First-principles data

MgAg₃In₃, (0001)-oriented slab, with a thickness of about 11 Å, orientation given in the ordered crystal's own axes by HSE12+SOC → calculated band gap 0.00 eV
MnHfSb₂(101̄0) (space group P3̄m1), 6.9 Å thick by HSE12 → net magnetic moment 1.07 μB/atom
Sc₄CNS₂ (space group P2/m) by r2SCAN meta-GGA → density of states within about 0.4 eV of the Fermi level 0.251 states/eV per atom
PtAgCu₆ (space group P4/mmm), neutral point defect Vac(Cu) (next to 4 Ag and 8 Cu), 32-atom cell, μi = μi(pure element) by r2SCAN meta-GGA → formation energy 0.80 eV